DFT results

- a single Cu adatom at an A step (with a square microfacet) of Rh(111): transition-state theory on PBEsol (remark: the same calculation in r2SCAN+rVV10 missed its lab check on barriers; the prefactor is assumed, and may be tenfold off) step-edge exchange rate per path for adatom descent at 25 °C 0.0036 s⁻¹, step-edge exchange rate per path for adatom descent at 100 °C 3.3 s⁻¹, step-edge exchange rate per path for adatom descent at 250 °C 7900 s⁻¹, step-edge exchange rate per path for adatom descent at 400 °C 590000 s⁻¹
- single Cu adatom at an Ru-substituted A-type step of Cu(111), with every second edge atom replaced by Ru: transition-state theory on PBEsol (remark: the same calculation in r2SCAN+rVV10 missed its lab check on barriers; the added element's arrangement is assumed; the prefactor is assumed, and may be tenfold off; only a scale, as the barrier is under 3 kT) step-edge exchange rate per path for adatom descent at 400 °C 1.6e+11 s⁻¹